Calculated properties

Task: estimate the r2SCAN meta-GGA result for the (10-10) face of AlNiTh [P-62m] (12.0 Å slab).
Answer: surface formation energy 1.59 J/m^2

Task: estimate the HISS result for the (101) face of GaAuSe2 [I-42m] (5.1 Å slab).
Answer: theoretical Eg (direct) 3.046 eV

Task: estimate the GGA-PBEsol result for ZrRuP [P31m] (remark: doubtful: the average over energy may be far from the value at the Fermi level itself, and can even change the other way).
Answer: N(E) within ~0.4 eV of EF 0.516 states/eV per atom

Task: estimate the PBEsol+SOC result for Ir substituting for Nb in ferroelectric LiNbO3 [R3c] (1 in 8) (remark: doubtful: the moment doesn't fit the electron count, so bands are partly filled on this k-mesh).
Answer: total magnetization of the cell 1.177 μB, maximum local spin moment 0.604 μB and magnitude of the largest atomic orbital magnetic moment 0.209 μB